monoclinic HfO2 in P21/c, Ca on Hf's site next to interstitial H by r2SCAN (remark: the host may rearrange around Ca_Hf–H_i(+1); the host may rearrange around Ca_Hf(0)) -> binding energy Eb for Ca_Hf[0] + H_i[+] ⇌ (Ca_Hf-H_i)[+] (> 0 is attractive) 0.21 eV